Simulation summary

[r2SCAN meta-GGA] amorphous In-Ga-Zn oxide (In:Ga:Zn = 1:1:4), O atom (of a hydroxyl; neighbours Ga at 1.92 Å (which has 5 O), Zn at 2.00 Å (4 O), In at 2.35 Å (6 O); H at 1.008 Å; 1.01 Å from the defect) at interstitial H (charge +1; as a hydroxyl; nearest metals Zn at 2.4 Å, Ga at 2.4 Å, Zn at 2.6 Å, In at 2.7 Å and Ga at 2.8 Å) (remark: such values missed their lab check; a learned potential made the glass; includes a lasting rearrangement of the glass; the sign means little, as η is near 1): C_Q (e²qQ/h) of ¹⁷O = -4.00 MHz, quadrupole asymmetry parameter η = 0.96
[PBE0-D3(BJ)/SMD//B3LYP-D4 with 12 explicit outer waters] the aqueous equilibrium [Sc(C6H5O2)(H2O)6]²⁺ ⇌ [Sc(C6H4O2)(H2O)4]⁺ + 2 H2O + H⁺, ligand, in any protonation state: catecholate (remark: the same calculation in ωB97M-V/SMD missed its lab check; the method's mean absolute error on like measurements is 2.2 log units): negative base-10 logarithm of the acid dissociation constant at 25 °C = -7.4
[HSE06 hybrid DFT] bixbyite diindium trioxide, In-site Na (Na_{In}), on the In site with 6 O neighbours at a mean 2.19 Å, net spin 1 μB at charge +1 and 0 μB at charge 0 (remark: the same atoms are lower as another defect; the host also self-traps holes; such energies were too low in their lab check): vertical hole photoionization energy of the defect in charge state +1 = 1.59 eV
[PBEsol ΔSCF on r2SCAN+rVV10 geometries] clean β-Ga2O3(010) slab, O atom (bonded to Mo) of intact adsorbed MoO2Cl2, coverage 0.73 per nm² (remark: its lab check passed, but had no case like this; the surface is metastable, as it has a lower form; at best metastable, as a reacted form is lower; less sure, as electrons probably drifted into a level that the hole pulls down): BE(O 1s) relative to E_vac of the surface prior to adsorption (single-line experimental calibration) = 536.94 eV, O 1s BE shift from the substrate signal = 0.52 eV